Computed values

Calculations on the Si–vacancy complex (Si_C–V_C) in 4H-SiC (most stable geometry for each charge state) with HSE06 hybrid DFT (remark: its two charges lie on unlike sites or axes; not checked against measurements) yield a transition level above the valence band top at a hydrostatic volume change of -1.5% (+1/0) of 1.348 eV, a transition level above the valence band top at a hydrostatic volume change of +1.5% (+1/0) of 1.377 eV, a transition level above the valence band top at -2% biaxial strain in the (001) plane (+1/0) of 1.459 eV, a transition level above the valence band top at -1% strain under uniaxial stress along [100] in the most favourable orientation (+1/0) of 1.289 eV and a transition level above the valence band top at +1% strain under uniaxial stress along [100] in the most favourable orientation (+1/0) of 1.301 eV.
Calculations on the Sn–N complex (Sn_Hf–N_i) in monoclinic HfO2 (most stable geometry for each charge state) with HSE06 hybrid DFT (remark: not checked against measurements) yield a transition level above the valence band top at a hydrostatic volume change of -1.5% (-1/-3) of 3.878 eV, a transition level above the valence band top at a hydrostatic volume change of +1.5% (-1/-3) of 3.823 eV, a transition level above the valence band top at -2% biaxial strain in the (001) plane (-1/-3) of 3.753 eV, a transition level above the valence band top at +2% biaxial strain in the (001) plane (-1/-3) of 3.963 eV, a transition level above the valence band top at -1% strain under uniaxial stress along [100] (-1/-3) of 3.863 eV and a transition level above the valence band top at +1% strain under uniaxial stress along [100] (-1/-3) of 3.819 eV.
Calculations on the Mn–H complex (Mn_Ga–H_i) in GaN (most stable geometry for each charge state) with HSE06 hybrid DFT (remark: the pair may not be bound; not checked against measurements) yield a transition level above the valence band top at a hydrostatic volume change of -1.5% (+2/+1) of 0.270 eV, a transition level above the valence band top at a hydrostatic volume change of +1.5% (+2/+1) of 0.272 eV, a transition level above the valence band top at -2% biaxial strain in the (001) plane (+2/+1) of 0.273 eV, a transition level above the valence band top at +2% biaxial strain in the (001) plane (+2/+1) of 0.136 eV, a transition level above the valence band top at -1% strain under uniaxial stress along [100] in the most favourable orientation (+2/+1) of 0.204 eV and a transition level above the valence band top at +1% strain under uniaxial stress along [100] in the most favourable orientation (+2/+1) of 0.188 eV.